## clean Mo(110), reaction MoO2Cl2 → MoO2Cl* + Cl* at a full inhibitor layer of trichloro(propyl)silane (bound by Si(nPr)Cl3 → SiC3H7* + 3 Cl*; 2.0 per nm²), 1.54 nm² surface unit cell
optB88-vdW//r2SCAN+rVV10 results
remark: not checked against measurements; the inhibitors move aside, over an unknown barrier
reaction energy (from the separated reactants to the adsorbed products): -1.21 eV

## CH3C(O)2CHC(CH3)O* dissociation to acac* and O* on Ru(0001), acac: acetylacetonate
RPBE//rev-vdW-DF2 results
remark: not checked against measurements
reaction energy (each species adsorbed separately): -0.95 eV